CaAgAl in P-6m2
functional: r²SCAN
ρ: 4.23 g/cm^3
cohesion energy: 3.13 eV per atom
DOS at the Fermi level: 0.498 per eV per atom

UReO₆ in Pc
functional: r2SCAN+rVV10
magnetic moment per atom: 0.0 μ_B/atom

Cr₄Co₁₁H₁₅ in I4/m
functional: r²SCAN
formation energy from the elements: 0.1 eV per atom

ZrTiCr2Ge2 in P21/m, (10-1) surface
functional: r²SCAN
work function Φ: 3.7 eV

CaBi2SnO8 in P2
functional: r²SCAN
ρ: 7.33 g/cm^3
cohesion energy: 4.26 eV per atom

Ga₂TiS₅ in Pm
functional: r2SCAN+rVV10
ρ: 3.51 g/cm^3
energy above the convex hull of competing phases: 20 meV atom⁻¹
cohesion energy: 4.35 eV per atom
DOS at the Fermi level: 0.06 per eV per atom

VMnIn2 in P4mm
functional: r²SCAN
maximum atomic magnetic moment μ_max: 3.63 μB
magnetization: 0.13 T
abs(P(EF)): 5 %

Li₂AgF₆ in P1̄
functional: HSE
theoretical smallest direct gap: 3.11 eV